compound	space group	case	method	remark	result
ordered Rb₁.₅K₀.₅S	P-4m2, No. 115	bismuth substituting for sulfur (BiS), sublattice concentration 1/8	TASK	doubtful: differences from other cells or methods may come from unequal k-meshes, smearings or other settings	largest spin moment on one atom 0.275 μB
YCu₄Al₂	I4/mmm, No. 139	-	DFT (PBEsol)	-	reflectance at 589 nm 51.74 %; refractive index at 589 nm 3.143; extinction coefficient at 589 nm 2.981; refractive index at 193 nm 1.120; extinction coefficient at 193 nm 1.962
CaLa3Se4	Pm-3m	neutral Se-on-Ca antisite, 32-atom cell, from the pure elements	DFT (PBEsol)	doubtful	defect formation energy 1.57 eV
CrIr₂	Cmcm, No. 63	-	PET-OMat-S (machine-learned potential)	-	energy of formation -0.22 eV per atom
Ru₅Ni₃	P-6m2, No. 187	-	DFT (PBEsol)	-	elastic constant C33 509.8 GPa; elastic constant C44 102.5 GPa; Poisson's ratio (Hill average) 0.313; longitudinal speed of sound in a polycrystal 6.352 km/s; transverse speed of sound in a polycrystal 3.312 km/s; elastic Debye temperature 476.7 K
TaNbO5	P21/m	(010) surface, 9.6 Å film	DFT (PBEsol)	-	surface energy 0.80 J/m²
Sn₄Ge₃Si₅	Pmm2, No. 25	neutral antisite germanium on the tin sublattice (GeSn) (site 2 of 4), 24 atoms/cell	BEEF-vdW	-	density of states within about 0.4 eV of the Fermi level 0.082 states/eV per atom
ordered Mg₀.₅Zn₀.₅Se	Cm, No. 8	neutral antisite magnesium on the zinc sublattice (MgZn) (site 2 of 3), 24 atoms/cell	HSE06 hybrid DFT	-	calculated widest gap near the Fermi level 3.071 eV; calculated gap between filled and empty levels 3.071 eV
HfNAt	Pmmn, No. 59	sheet, 1 layer thick	HSE06+D3	-	cleavage energy 0.19 J/m²
Co2AgAl	P3m1	(11-20) surface, 5.4 Å film	r2SCAN+rVV10	doubtful: it includes the strain energy of another functional's geometry	surface energy 1.70 J/m²
Ba4Au3Al	Pmm2	neutral Ba vacancy (site 4 of 4), 32-atom cell, from the pure elements	optPBE-vdW	doubtful: it includes the strain energy of another functional's geometry	defect formation energy 1.72 eV
H₈N₂IBr	P4mm, No. 99	-	DFT (PBEsol)	-	calculated band gap 3.75 eV